DFT results

Within LDA, MoRu (Pm-3m) (remark: doubtful) is found to have a V/N of 14.4 Å3/atom.